Calculated properties

Calculations on a (11-20)-oriented Ga$_2$ZnAu$_2$La surface (P-3m1) (4.4 Å slab) with HSE (remark: doubtful: it includes the strain energy of another functional's geometry) yield a surface formation energy of 0.95 J m-2.
With mBEEF, we obtain for a (010)-oriented CrNb$_5$ surface (Cmmm) (6.7 Å slab) (remark: doubtful: it includes the strain energy of another functional's geometry) a surface formation energy of 2.17 J m-2.
Calculations on a (010)-oriented Sn$_2$BaCs$_2$S$_4$ surface (C2/m) (6.2 Å slab) with GGA-PBEsol yield a surface formation energy of 0.36 J m-2.
Calculations on a (101)-oriented V$_5$S$_4$ surface (I4/m) (11.8 Å slab) with PET-MAD-S 1.6 (machine-learned potential) yield a surface formation energy of 1.59 J m-2.